We ran HISS on the (110) facet of orthorhombic Y$_3$CTe (space group No. 63) (14.6 Å film) and found that its E$_{vac}$ − E$_F$ is 2.9 eV.

When the (10$\bar{1}$0) facet of trigonal ZrNbMn$_4$ (space group No. 164) (4.2 Å film) is calculated with PBEsol, the E$_{vac}$ − E$_F$ is 3.9 eV.

When orthorhombic Pd$_2$PtGe$_2$ (space group No. 36) is calculated with PET-MAD-S 1.6 (machine-learned potential), the shear modulus (VRH average) is 33.26 GPa, the Hill-averaged Young's modulus is 92.44 GPa, the Poisson's ratio from the Hill-averaged bulk and shear moduli is 0.390, the aggregate compressional wave velocity V$_P$ is 3.990 km/s, the polycrystalline transverse sound velocity is 1.697 km/s and the Debye temperature from elastic constants is 227.1 K.

We ran r2SCAN on Zn at the Bi position (ZnBi) in kusachiite (copper bismuth oxide) (1 in 8) (remark: not the ground state) and found that its a-axis lattice constant is 8.387 Å, its c-axis lattice parameter is 5.825 Å, its mean dopant-site bond length (CN = 4) is 2.024 Å and its relative change in mean atomic volume is -3.025 %.

We ran TASK on the (10$\bar{1}$0) facet of trigonal KRhSe$_2$ (space group No. 164) (9.9 Å film) and found that its VBM depth below vacuum is 3.8 eV.

When the (100) facet of orthorhombic CuAsTe$_3$ (space group No. 36) (8.5 Å film) is calculated with MACE-MPA-0 (machine-learned potential), the E$_{surf}$ is 0.2 J/m².

When Ca2MgMoO6 (space group Fm-3m) is calculated with LDA, the enthalpy of formation is -3.0 eV per atom.

We ran HSE06 on a (001)-oriented film of Ir$_2$In$_5$ (about 11 Å thick, with Zn for the outermost In) and found that its calculated band gap is 0.0 eV.

When a neutral Na vacancy (VNa) in monoclinic NaGaAs (space group No. 12) (36-atom cell) is calculated with PBEsol (remark: doubtful), the total magnetic moment per cell is 0.369 μ_B and the maximum local spin moment is 0.016 μ_B.

We ran HSE06 on Ga at the In position (GaIn) in monoclinic ordered In$_{0.25}$Al$_{0.75}$As$_{0.5}$Sb$_{0.5}$ (space group No. 8) (1 in 4) and found that its calculated max. energy gap near E$_F$ is 1.253 eV and its calculated energy gap between occupied and unoccupied states is 1.253 eV.

When Cd substituting for Nb in β-Nb2C (space group P-31m) (1 in 18) is calculated with PET-MAD-S 1.6 (machine-learned potential), the substitutional energy is 3.0 eV.

When monoclinic Sn$_2$PbGeSeTe$_3$ (space group No. 6) is calculated with r2SCAN (remark: doubtful: it includes the strain energy of another functional's geometry), the mixing energy relative to Sn$_2$Ge$_2$SeTe$_3$ and Sn$_2$Pb$_2$SeTe$_3$ in the R3m structure is 10.05 meV/atom.